DFT results

compound  space group  system  method  work function φ [eV]
MoW₄Nb(100)  C2/m, no. 12  film thickness 7.8 Å  HSE06  4.4
Mo₅W₆Nb(001)  Immm, no. 71  film thickness 20.1 Å  HISS  4.8
CrNi5Zn4  P4/mmm  (110) surface, 3.6 Å film  r2SCAN  4.6
CV2  Pbcn  (001) surface, 7.5 Å film  r2SCAN+D3(BJ)  3.3